Simulation summary

crystal	symmetry	functional	result
Ca2Fe2Ni15	No. 166	r2SCAN	site-projected magnetic moment of Ca -0.06 μ_B; site-projected magnetic moment of Fe 3.05 μ_B
C4H6FO6Tb	No. 12	r2SCAN+rVV10	E_f -1.39 eV/atom
ZrRh4Zn2Ga	No. 123	r2SCAN	C_abs/V of a small sphere in water (400–700 nm) 11 μm²/μm³; C_abs/V of a small sphere in water (700–1350 nm) 4.9 μm²/μm³
Mg2Pd3Ga9	C2/c	r2SCAN	E_f -0.33 eV/atom
AgIn4SnS8	R3m	r2SCAN	stiffness coefficient c11 104 GPa; stiffness coefficient c12 56.1 GPa; stiffness coefficient c13 49.7 GPa; stiffness coefficient c33 97.0 GPa; stiffness coefficient c44 17.6 GPa; stiffness coefficient c14 9.9 GPa
Rb4LaNp3O12	No. 229	r2SCAN	E_f -2.95 eV/atom
CrCo2Zn	P4/mmm	r2SCAN	Cr 3d projected DOS at the Fermi level (states/eV per Cr atom) 0.88; Co 3d projected DOS at the Fermi level (states/eV per Co atom) 0.54; Zn 3d projected DOS at the Fermi level (states/eV per Zn atom) 0.021
Y6AsSe5	C2/m	r2SCAN	minimum yttrium–arsenic bond distance d_min 2.80 angstrom; minimum yttrium–selenium bond distance d_min 2.88 angstrom
Sn5Se5S	No. 12	r2SCAN+rVV10	stiffness coefficient c46 -0.2 GPa
BaSc2Se4	No. 62	r2SCAN+rVV10	conduction-band effective mass 0.59 m_e
Li4BeF6	Cc	r2SCAN	principal component of the electric field gradient at the beryllium site 0.083 ×10²¹ V/m²; electric field gradient asymmetry η at the beryllium nucleus 0.65; Be NQCC (absolute value) 0.106 MHz; highest nuclear quadrupole resonance frequency of beryllium 0.057 MHz
K2Li3GaO4	No. 14	r2SCAN	band-gap shift per unit pressure 86.6 meV/GPa; calculated band gap volume deformation potential -5.50 eV; calculated volume deformation potential of the minimum direct band gap -5.50 eV; bulk modulus of elasticity 63.5 GPa
Co4RhPt	Cmcm	r2SCAN	E_f -0.05 eV/atom
LiBa2Pb6	No. 225	r2SCAN	minimum lithium–lead bond distance d_min 2.95 angstrom; minimum barium–lead bond distance d_min 3.73 angstrom
SrCuPu2N4	No. 63	r2SCAN	N(EF) including spin-orbit coupling 0.33 per eV per atom
EuCuGa3	I4mm	r2SCAN	elastic shear modulus 42.3 GPa; modulus of elasticity in tension 106 GPa; Poisson's coefficient ν 0.26; D_calc 7.53 g/cm^3; bulk modulus of elasticity 73.8 GPa; universal anisotropy index (5G_V/GR + KV/KR − 6) 0.49